Computed values

With HSE06, we obtain for Hf(Al)-Ga(Al) in w-AlN (charge 0, spin 1/2, about C1 symmetry, nucleus: Al with 4 N at 1.90 to 1.92 Å, 2.97 Å from the atom with the most spin) (remark: the isotropic part lacks core polarization) a ²⁷Al isotropic hyperfine coupling constant of 8.90 MHz and a ²⁷Al anisotropic hyperfine constant b (A∥ = a + 2b) of 8.18 MHz.
Calculations on the Ir(i) defect in alpha-Al2O3 [R-3c] (charge +2, spin 1/2, about Ci symmetry, nucleus: Al with 6 O at 1.81 to 1.99 Å, 3.75 Å from the atom with the most spin, mean of 2 alike) with DD-PBE0 on HSE06 geometries (remark: the isotropic part lacks core polarization) yield a ²⁷Al isotropic hyperfine coupling constant of 7.69 MHz and a ²⁷Al anisotropic hyperfine constant b (A∥ = a + 2b) of 1.25 MHz.